First-principles data

| Formula | System | Functional | Remark | Core-level O 1s binding-energy shift (relative to O bonded to C and Si in gaseous Si(OEt)4, after adding the adsorbate-free surface's work function) [eV] |
|---|---|---|---|---|
| bare Al(111) | O atom (bonded to C and Si, and to Al of the surface) of intact adsorbed Si(OEt)4, coverage 0.91 per nm² | PBEsol ΔSCF on r2SCAN+rVV10 geometries | not checked against measurements | 0.02 |